HSE06 run on Ag-Al compound Ag5Al4 (space group I4/mmm), (110) facet, t_film = 12.3 Å finished: calculated band-gap energy = 0.00 eV
LDA run on iridium nickel oxide Ir2NiO6 (space group P4_2/mnm), (100) facet, t_film = 6.6 Å finished: DOS within ~0.2 eV of E_F = 0.822 states/eV per atom, near-E_F spin polarization = -12.95 %, largest on-site spin moment = 0.719 μB
r2SCAN+D3(BJ) run on As7P5Te12 (space group Cm) finished: formation enthalpy = 0.12 eV per atom
HSE06 run on BaFe2Ga5 (space group C2/m) finished: DOS within ~0.4 eV of E_F = 0.331 states/eV per atom, near-E_F spin polarization = -16.04 %, largest on-site spin moment = 2.909 μB
HSE06 run on TlSe-type InGaSe2 (space group I4/mcm) finished: DOS within ~0.4 eV of E_F = 0.103 states/eV per atom
optB86b-vdW run on Zr-Rh-Au compound Zr2Rh2Au (space group P4/mbm), (100) facet, t_film = 11.0 Å (remark: doubtful: it includes the strain energy of another functional's geometry) finished: specific surface energy = 2.06 J/m2
N12 run on Ta2Pt3S2Se8 (space group C2/m), sheet, 2 layers finished: vacuum work function = 4.95 eV
optB86b-vdW+U run on copper metasilicate (CuSiO3) (space group Pmma), Sb on the Cu site (Sb_Cu), 1 of 8 replaced (remark: not the ground state) finished: total spin moment per cell = 6 μB, largest on-site spin moment = 0.775 μB
r²SCAN run on Ag2CuSbTe4 (100) surface (space group I-42m), t_film = 12.4 Å finished: specific surface energy = 0.37 J/m2
GGA-PBEsol run on Ti-Ru-Ni-Al compound TiRu2Ni3Al4, film with its surfaces parallel to the (110) planes, approximately 8 Å thick finished: lattice parameter a = 4.218 angstrom, unit cell dimension b = 14.21 angstrom, ⟨d_NN⟩ = 2.468 angstrom, out-of-plane distance between the outermost atoms = 6.606 angstrom
SOGGA run on Na2LiTaS4 (space group P-42m), Zr substituting for Ta, 1 in 4 finished: total spin moment per cell = 1 μB, largest on-site spin moment = 0.122 μB
HSE06 run on magnesium beryllium selenide MgBeSe2 (space group Cm), (010) facet, t_film = 9.6 Å finished: calculated E_g^dir = 3.744 eV
optB88-vdW run on CaH2O2 (space group P-3m1), neutral Ca interstitial, 45-atom cell, from the pure elements (remark: doubtful: it includes the strain energy of another functional's geometry) finished: energy of formation = 2.08 eV
HSE06 run on V-Mo compound VMo3 (space group Immm), (010) facet, t_film = 8.7 Å (remark: doubtful: it includes the strain energy of another functional's geometry) finished: specific surface energy = 3.22 J/m2
GGA-PBEsol run on ZnCdAs2O7 (space group P1) (remark: doubtful: the cell and its end members may not have kept one structure) finished: energy of mixing ΔE_mix (reference states: Zn2As2O7 and Cd2As2O7, both in space group P-1) = -3.127 meV/atom
HISS run on lanthanum copper oxide LaCuO3 (space group Pbcm) finished: calculated E_g^dir = 3.302 eV
HSE06 run on Ga5PAs2Sb2 (010) surface (space group Cm), t_film = 8.2 Å finished: specific surface energy = 0.58 J/m2
HSE06 run on strontium zinc fluoride Sr4Zn3F14 (space group P-62m), O on the F site (O_F) (site 4 of 4), 1 of 28 replaced finished: calculated width of the largest electronic gap close to E_F = 4.835 eV, total spin moment per cell = 1 μB, largest on-site spin moment = 0.529 μB
GGA-PBEsol run on magnesium mercury selenide MgHg4Se5 (space group I-4m2) finished: c44 = 21.19 GPa, Poisson's ratio (Voigt–Reuss–Hill average) = 0.372, polycrystalline P-wave velocity = 3.111 km s⁻¹, S-wave velocity of the polycrystalline material = 1.405 km s⁻¹, Debye temperature (elastic) = 154.6 K
MACE-MPA-0 (machine-learned potential) run on YZr4Ru5 (space group P4/mmm) (remark: without LO-TO splitting) finished: ω_max(Γ) = 245 cm⁻¹
r²SCAN run on Ta2Nb4C3 (space group Cm), neutral Nb vacancy (site 1 of 4), 27-atom cell finished: DOS within ~0.4 eV of E_F = 0.441 states/eV per atom
HSE06 run on lanthanum copper phosphide LaCu3P2 (space group C2/m), (100) facet, t_film = 19.8 Å finished: DOS within ~0.2 eV of E_F = 0.205 states/eV per atom
BEEF-vdW run on TiNi4P2 (space group P42/mnm), Te substituting for P, 1 in 8 finished: substitution energy E_sub = 2.37 eV
EAM (force field) run on Ag-Cu compound AgCu3 (space group P4/mmm) finished: volume = 13.2 Å³/atom